First-principles data

With DFT (r2SCAN), we obtain for an O atom (bonded to 4 In; 3.99 Å from the defect) at an O vacancy holding one H (charge +1; as H on metal; the missing O was bonded to 3 In and 1 Zn; nearest metals In at 2.1 Å, In at 2.3 Å, Zn at 2.3 Å, In at 2.4 Å and Zn at 3.2 Å) in amorphous indium gallium zinc oxide with an atomic ratio of In:Ga:Zn = 4:2:3 (remark: not checked against measurements; a learned potential made the glass; without the cell's charged background, about 0.2 eV higher per unit of positive charge; with the core hole its sign may differ) an initial-state O 1s binding-energy shift (relative to its element's mean in the defect-free film) of -0.10 eV and an initial-state O 1s binding-energy shift (relative to the same atom without the defect) of 0.06 eV. With LAK on r²SCAN geometries, we obtain for an O atom (bonded to 2 Ga and 1 Zn; 2.77 Å from the defect) at an O vacancy holding one H (charge +1; as H on metal; the missing O was bonded to 2 Ga and 2 Zn; nearest metals Ga at 1.9 Å, Zn at 2.0 Å, Zn at 2.3 Å, Ga at 2.4 Å and Ga at 3.2 Å) in amorphous ternary oxide containing gallium and zinc in a mole ratio of 5 to 1 (remark: such values missed their lab check; a learned potential made the glass) a quadrupole coupling C_Q of ¹⁷O of 5.50 MHz. With CCSD(T) with measured sublimation enthalpies, we obtain for the net reaction IrH(CO)4(g) + 4H2O(g) = Ir(s) + 4CO2(g) + (9/2)H2(g) a reaction enthalpy at 298 K of 0.20 eV. With hybrid DFT (HSE06), we obtain for a Si atom (bonded to 1 O at 1.69 Å and 2 Ge at 2.46 to 2.47 Å; 0.0 Å from the defect's centre; at the Si0.75Ge0.25/SiO2 interface at the channel's lower face) at a Si dangling bond (backed by two Ge and one O) (charge -1; at the Si0.75Ge0.25/SiO2 interface at the channel's lower face) in a stack of HfO2/SiO2 on s-Si0.75Ge0.25(001) (pseudomorphic to Si) (remark: one small model of the interface; the alloy is an ordered stand-in) an intrinsic-atomic-orbital (IAO) charge of Si (ground state) of 0.27 e. Calculations on SiCl4 on the siloxane-terminated α-quartz SiO2(0001) surface (associative (non-dissociative) adsorption at 0.70 nm⁻²) with r²SCAN+rVV10 yield a deformation energy of the surface of 0.00 eV, a deformation energy of the adsorbate of 0.00 eV, an interaction energy of the deformed adsorbate and surface of -0.34 eV, a nonlocal dispersion term of the adsorption energy of -0.25 eV, a zero-point energy change on adsorption of 0.01 eV and a highest harmonic wavenumber of the adsorbate of 614 cm-1. Calculations on one Ir adatom on the Ta(110) surface biaxially compressed by 1.5% with DFT-PBEsol (remark: the same calculation in r2SCAN+rVV10 missed its lab check on metal adatoms) yield an adsorption energy from the free atom (negative if bound) of -8.944 eV. Calculations on an O atom (bonded to 1 In, 2 Ga and 1 Zn; to 2 Ga and 1 Zn without the defect; 3.97 Å from the defect) at interstitial H (charge -1; as a hydroxyl; nearest metals Ga at 2.3 Å, Zn at 2.5 Å, Zn at 2.6 Å, In at 3.0 Å and Zn at 3.1 Å) in a-InGaZnO4 (cooling rate 3 K/ps) with LAK on r²SCAN geometries (remark: such values missed their lab check; a learned potential made the glass; it may ionize in a larger cell; metals trap two of the electrons, and in HSE06 such forms are almost never as stable as charge +1) yield a quadrupole coupling C_Q of ¹⁷O of -2.78 MHz. Calculations on the gas-phase dissociative electron attachment e⁻ + MoO2(acac)2 → MoO2(acac)⁻ + acac (acac: acetylacetonato) with PBE0-D3(BJ)//ωB97X-D3(BJ) (remark: not checked against measurements; a ground state's spin is unsure) yield a thermochemical threshold energy at 0 K of 1.61 eV. With r²SCAN + harmonic transition-state theory, we obtain for ordinary oxygen site in the vicinity of the interface of amorphous HfO2 on amorphous InGaZnO4 (0.0 Å into the amorphous HfO2 from interface 1, total charge +1, reaction: O-H → H on another O, sought towards the channel's middle) (remark: one path at one site in one model; may include a change elsewhere in the stack; only H's modes are counted; no tunnelling; not checked against measurements) a kinetic isotope effect on the forward rate, hydrogen over deuterium (at 125 °C) of 3.8, a kinetic isotope effect on the forward rate, hydrogen over deuterium (at 400 °C) of 2.4, a kinetic isotope effect on the reverse rate, hydrogen over deuterium (at 125 °C) of 3.7 and a kinetic isotope effect on the reverse rate, hydrogen over deuterium (at 400 °C) of 2.3. With r²SCAN+rVV10, we obtain for the reaction Ru(EtCp)2 → Ru(EtCp)* + EtCp* (Ru(EtCp)2 = bis(ethylcyclopentadienyl)ruthenium) at a full inhibitor layer of butanethiol (bound by BuSH → C4H9S* + ½ H2; 5.9 per nm²), less one molecule per cell, on bare Mo(110) slab (simulation cell cross-section 1.54 nm²) (remark: not checked against measurements; a product has no bond to the surface, and might desorb; the inhibitors move aside, over an unknown barrier) a reaction energy (from the separated reactants to the adsorbed products) of 0.73 eV. Calculations on P21/c Hf0.5Zr0.5O2 with 12.5% of the cations replaced by In and 12.5% by Nb (stress-free, Hf12Zr12In4Nb4O64 SQS supercell, one configuration) with r²SCAN+rVV10 yield a mean static permittivity (at fixed strain) of 20.0, a lowest principal static permittivity (at fixed strain) of 16.0, a middle principal static permittivity (at fixed strain) of 21.4 and a highest principal static permittivity (at fixed strain) of 22.6. Calculations on the reaction Ta(NtBu)(NMe2)3 → C10H26N4Ta* + H* (by C-H scission; Ta(NtBu)(NMe2)3 = (tert-butylimido)tris(dimethylamido)tantalum) at a full inhibitor layer of butanethiol (bound by BuSH → C4H9* + S* + ½ H2; 2.7 per nm²), less one molecule per cell, on bare W(110) (1.48 nm² cell) with r²SCAN+rVV10 (remark: not checked against measurements; an unconfirmed saddle; the inhibitors move aside, over an unknown barrier) yield a transition-state energy (relative to the separated reactants) of -0.30 eV, an activation barrier (from the adsorbed state) of 0.80 eV and a shift of the transition-state energy by the inhibitor (inhibited less uninhibited surface, each at its best site) of 3.72 eV. Calculations on splitting of Si(CH3)3–OH (a cluster mimicking low-k organosilica) at the Si–O bond by H3PO4 under aqueous conditions (adduct-free direct pathway, 1 M etchant, 3 added explicit waters) with ωB97M-V/SMD//B3LYP-D4 (remark: this method missed its lab check) yield an electronic energy of the reactant complex relative to the separated reactants of -40.1 kJ/mol and an electronic energy of the product complex relative to the separated reactants of -59.3 kJ/mol. Calculations on an interstitial lithium atom (Li_i) in alpha-quartz germania (P3121) with DD-RSH-CAM (remark: a lower state may be missing; this method missed its lab check on levels) yield an emission width at 300 K (hole capture at charge 0) of 0.99 eV. Calculations on a single Ir atom adsorbed on Si(111) with a monolayer of H (one atop each top-layer Si atom) (incl. any reaction with the surface) with rev-vdW-DF2 (remark: the same calculation in r2SCAN+rVV10 missed its lab check; it reacts with the surface, and a lower structure may well be missing) yield a binding energy against the free atom (positive if bound) of 5.35 eV. With DFT (r2SCAN), we obtain for Ta on Ti's site at the coherent twin boundary through the cations on (111) in TiN (Fm-3m) a Bader charge of Ta (on the site nearest the fault plane) of 1.89 e, a distance from Ta to its nearest atom (on the site nearest the fault plane) of 2.161 Å, a Bader charge of Ta (far from the fault) of 2.19 e, a distance from Ta to its nearest atom (far from the fault) of 2.134 Å and a relaxation volume (far from the fault) of 2.7 Å³. Calculations on Si3Ge:As (P-4m2, [As] = 7.5×10²⁰ cm⁻³, 2.08% of Si sites) (ordered alloy, periodic array of neutral dopants, site beside 2 Si and 2 Ge, at the undoped r2SCAN lattice, site symmetry mm2, no spin-orbit coupling) with HSE06 on r²SCAN geometries (remark: not checked against measurements; another form is close in energy, and other methods may prefer it; the sampled k-points may miss some valleys) yield a Fermi level above the conduction band edge of 0.372 eV. Calculations on an O atom (in C9H21HfO3; bonded to C and Hf) of the adsorbed product of the step O-H* + Hf(OiPr)4 → O-Hf(OiPr)3* + iPrOH on HfO2(-111) (monoclinic, hydroxylated, 2.3 terminal OH nm⁻² + 2.3 bridging OH nm⁻²) (surface concentration Γ = 0.76 nm⁻²) with PBEsol ΔSCF on r²SCAN+rVV10 geometries (remark: not checked against measurements; the product may have lower forms) yield a core-level O 1s binding-energy shift (relative to O bonded to C and Hf in gaseous Hf(OiPr)4) of -0.02 eV. With LAK on r²SCAN geometries, we obtain for an O atom (bonded to 2 In and 2 Zn; 3.89 Å from the defect) at an O vacancy holding two H (charge +2; as one H on metal and a hydroxyl; the missing O was bonded to 4 In; nearest metals In at 2.0 Å, In at 2.3 Å, In at 2.4 Å, In at 2.7 Å and In at 3.6 Å) in amorphous In-Ga-Zn oxide (In:Ga:Zn = 2:1:1) (remark: such values missed their lab check; a learned potential made the glass) a quadrupole coupling C_Q of ¹⁷O of 1.86 MHz. With DFT (r2SCAN), we obtain for an extra Sb atom in hydrogenated amorphous silicon nitride (SiN:H) with 20% H (Fermi level at mid-gap) (remark: not checked against measurements; the glass is a bond-switching model; no lower charge was tried; the guest binds to a flaw of the glass in some cells) a most stable charge state of -1 e. Calculations on the decomposition of surface-bound CH3C(C)CH to surface-bound CH3C(C)C and hydrogen adatom on Ru(0001) with RPBE//rev-vdW-DF2 yield an activation barrier from the adsorbed reactant of 0.70 eV. With ωB97M-V//ωB97X-D3(BJ), we obtain for the gas-phase dissociation WCp(NO)⁺ → WCp + NO⁺ (remark: not checked against measurements; spin-contaminated; a ground state's spin is unsure; a structure keeps a stray imaginary mode) a dissociation energy at 0 K of 6.45 eV. With B2GP-PLYP-D3(BJ)//ωB97X-D3(BJ), we obtain for dissociative ionization of gaseous RhF2(OH) into RhF(OH) + F⁺ + 2 e⁻ by electron impact (remark: not checked against measurements) a thermochemical threshold energy at 0 K of 20.34 eV. Calculations on a Br atom (bonded to Al of the surface) of reacted HBr (split into Br (on Al) and H (on N)) on bare AlN(10-10) (coverage 1.08 per nm²) with HSE06 ΔSCF on r²SCAN+rVV10 geometries (remark: its lab check passed, but had no case like this; other products may be lower) yield a core-level Br 3d5/2 binding energy (from the vacuum level of the adsorbate-free surface, calibrated to one measured line) of 73.60 eV. Calculations on the pre-reactive complex for gas-phase ligand exchange between Al(CH3)2Cl and AlH3 to form AlH(CH3)2 and AlH2Cl (in the singlet electronic state) with ωB97X-D3(BJ) yield an entropy at 298 K and 1 bar relative to the separated reactants of -157.5 J/(mol K), a Al-Al distance (additional bond between the two reactants) of 2.56 Å, a Al-Al Mayer bond order (additional bond between the two reactants) of 0.31, a C-Al distance (additional bond between the two reactants) of 2.13 Å, a C-Al Mayer bond order (additional bond between the two reactants) of 0.59 and a total Hirshfeld charge on the first reactant's atoms of 0.04 e. With PBEsol on HSE06 geometries, we obtain for the model's 17 Si atoms bonded to three Si and one O in the Si in a stack of Si(111)–SiO2 interface model 2 (remark: atoms' shifts narrowly missed their lab check; one small model of the interface; the frozen core made Si's shifts 12% too large in test molecules) a mean initial-state Si 2p binding-energy shift (relative to the mean line inside the Si) of 0.50 eV, a lowest initial-state Si 2p binding-energy shift (relative to the mean line inside the Si) of 0.21 eV and a highest initial-state Si 2p binding-energy shift (relative to the mean line inside the Si) of 0.74 eV. With r²SCAN+rVV10, we obtain for polar orthorhombic (Pca21) HfO2 with Ca on 6.25% of the cation sites and Mo on 6.25% of the cation sites (no applied stress, one quasirandom Hf28Ca2Mo2O64 supercell, single-domain homogeneous reversal by way of the T phase (P4_2/nmc)) a volume per cation site (at the transition state) of 33.65 Å³ and a calculated band gap (at the transition state) of 2.43 eV. Calculations on the gas-phase dissociation CoCl2(SMe2)⁻ → CoCl(SMe2) + Cl⁻ with ωB97M-V//ωB97X-D3(BJ) (remark: not checked against measurements) yield a dissociation energy at 0 K of 1.80 eV. With ωB97X-D3(BJ), we obtain for the gas-phase reaction WOCl4 + H2O2 → WO(OOH)Cl3 + HCl an activation entropy at 298 K and 1 bar (from separated reactants, singlet path) of -165.3 J/(mol K) and a zero-point contribution to the activation enthalpy (from separated reactants, singlet path) of -8.2 kJ/mol. Calculations on the 13 O atoms (those within 4 Å of the defect) at interstitial H (charge -1; as H on metal; nearest metals In at 1.9 Å, In at 2.0 Å, Ga at 2.8 Å, In at 3.0 Å and In at 3.1 Å) in amorphous In-Ga-Zn oxide (In:Ga:Zn = 4:1:1) with DFT (r2SCAN) (remark: not checked against measurements; a learned potential made the glass; usually not the lowest form at this charge; without the cell's charged background, about 0.2 eV higher per unit of positive charge) yield a mean initial-state O 1s binding-energy shift (relative to the same atoms without the defect) of -0.17 eV. With DD-PBE0, we obtain for substitutional N at the O site in a-InGaZnO with In:Ga:Zn = 5:1:6 (mean of the values at the individual sites) (remark: a learned potential made the glass; not checked against measurements, and a related check on crystals missed) a transition level below conduction band (+1/-1) of 0.82 eV and a transition level above valence band (+1/-1) of 2.08 eV. With hybrid DFT (HSE06), we obtain for an interstitial copper atom (Cu_i) in HZO (Cmmm) (remark: a lower state may be missing; this method missed its lab check on levels) a zero phonon line (electron capture at charge +2) of 3.01 eV, a relaxation energy (electron capture at charge +2) of 1.41 eV, a mean phonon energy (electron capture at charge +2) of 59 meV, a classical barrier to nonradiative capture (electron capture at charge +2) of 0.46 eV, an emission peak if radiative (electron capture at charge +2) of 1.61 eV and an emission width at 300 K (electron capture at charge +2) of 0.75 eV.